Calculated properties

As measured, CuGaSe2 (I-42d) has a band gap of 1.6 eV. At the PBEsol level, chalcopyrite CuGaSe2 (remark: doubtful: the gap is so narrow that the bands may be crossed or inverted) shows a theoretical bandgap energy of 0.12 eV.